Calculated properties

compound	space group	functional	D(E) averaged from about 0.4 eV below to about 0.4 eV above E_F [states/eV per atom]
Ru-Cu-Al compound RuCu2Al6	Cmmm	WC	0.441